When K1 O9 V4 (Pc) is calculated with the filling of voids (a learned potential's choice of filling), the Li atoms taken up per formula unit is 1.